First-principles data

formula, symmetry, system, experimental value, method, strong-absorption onset (α = 10 μm⁻¹) [eV], reflectivity at 589 nm [%], index of refraction at 589 nm, imaginary refractive index (589 nm), index of refraction at 193 nm, imaginary refractive index (193 nm)
Al2SiO5, Pnnm, at p = 16 GPa, "Al2SiO5 (andalusite, Pnnm) at ambient pressure: refractive index = 1.639", PBEsol, 7.484, 6.827, 1.707, 0.000, 1.932, 0.048
Na2HgSiSSe3, Cm, same cell size and shape as Ag2HgSiSSe3, -, r2SCANh, 2.885, 19.37, 2.572, 0.000, 2.330, 1.103
BiF3, Cmcm, -, BiF3 (phase not stated): refractive index = 1.74 (at 589 nm), r2SCAN+rVV10, 5.901, 9.000, 1.857, 0.000, 3.017, 1.110
LaHfSbO6, P312, +0.5% equibiaxial strain in (11-20), -, MS1, 4.727, 11.39, 2.019, 0.000, 2.428, 0.451
Cu2GaAsSe4, I-4, -, -, PBEsol, 1.076, 42.95, 3.187, 2.194, 1.518, 2.013
CsTaSb2O8, C2/m, same cell size and shape as CsTaAs2O8, -, r2SCAN, 3.825, 10.41, 1.953, 0.000, 1.920, 0.820
Hg3Zn2S5, I-4m2, same cell size and shape as Cd3Zn2S5, -, r2SCAN, 2.306, 24.17, 2.886, 0.351, 2.516, 1.813
SrSbO3, C2/m, -, -, HSE06, 2.784, 18.27, 2.493, 0.000, 1.953, 0.617
B4BiAsSb2, Amm2, -, -, GW (G0W0@HSE06), 3.158, 31.16, 3.526, 0.052, 2.208, 3.233
Li2AgF3, P-3m1, at 6 GPa, -, r2SCANh, 5.348, 6.376, 1.676, 0.000, 1.818, 0.621
SrAsH, R3m, -1.5% biaxial strain in the (0001) plane, -, r2SCAN+rVV10, 2.107, 28.55, 3.221, 0.466, 2.079, 1.918
chalcopyrite CuGaSe2, I-42d, +1.6% biaxial strain in the (110) plane, "unstrained CuGaSe2 (chalcopyrite, I-42d): refractive index = 2.72", PBEsol, 1.402, 33.02, 3.073, 1.327, 2.027, 2.123
Sr2FeAsO6, I4/m, antiferromagnetic order between adjacent (110) planes, -, HSE06, 4.192, 15.60, 2.305, 0.000, 1.664, 1.132
CsKTeF6, P312, sheared by +2.4% between the [0001] and [11-20] axes, -, DD-RSH-CAM, 8.525, 2.742, 1.397, 0.000, 1.506, 0.000
Zn2Hg2SSe2Te, Amm2, on the lattice of Zn2Cd2SSe2Te, -, r2SCAN, 2.090, 29.55, 3.305, 0.484, 2.005, 1.770
PbSrPBr, R3m, -, -, SCAN, 2.539, 27.50, 3.200, 0.112, 0.885, 1.919